Computed values

r2SCAN+U predicts that Al2Si2O7 (C2/c) has an incompressibility of 146 GPa.
r²SCAN gives GaTa3Si (Pmc2_1) an incompressibility of 211 GPa.